DFT results

[r2SCAN] CaHfO3 in P4mm: Hf 5d electron count per atom (filled states) = 1.8, occupied Hf 5d band centre relative to the VBM = -3.09 eV, O 2p electron count per atom (filled states) = 5.1, occupied O 2p band centre relative to the VBM = -2.02 eV
[r2SCAN+U] Yb2FeSbO7 in Imma: E_VBM − E_VBM(opposite spin) = 0.02 eV, spin splitting between the conduction band edges = 2.28 eV
[r2SCAN+rVV10] C17H12BrFN2O2 in P-1, triclinic: energy separation ΔE to the next valence band = 0.15 eV
[r2SCAN] hanawaltite (Cl2Hg7O3): avg. Bader charge (Hg) = 0.61 e, avg. Bader charge (O) = -0.99 e, avg. Bader charge (Cl) = -0.63 e
[r2SCAN] ThCr2Si2-type As2BaRu2: interband part of Im ε(ω) at a photon energy of 0.5 eV = 5.1, interband part of Im ε(ω) at a photon energy of 0.75 eV = 12, interband part of Im ε(ω) at a photon energy of 1 eV = 18, interband part of Im ε(ω) at a photon energy of 1.25 eV = 17, interband part of Im ε(ω) at a photon energy of 1.5 eV = 22, interband part of Im ε(ω) at a photon energy of 2 eV = 13
[r2SCAN+rVV10] AlBr4H4N in I4_1/a, tetragonal: effective mass of electrons = 0.38 m₀
[r2SCAN+rVV10 shifted to the HSE06 gap] RbAg2Br2Cl in P21/m: RI (long-wavelength limit) = 1.89, high-frequency dielectric constant ε_∞ = 3.59, refractive index at a wavelength of 589 nm = 1.95, long-wavelength Δn = 0.035, optical anisotropy Δn (589 nm) = 0.052, Abbe value = 18
[r2SCAN] InSn3Y4 in Pmm2, orthorhombic: reflectance at 450 nm = 45 %, reflectance at 550 nm = 42 %, reflectance at 633 nm = 42 %, reflectance at 650 nm = 41 %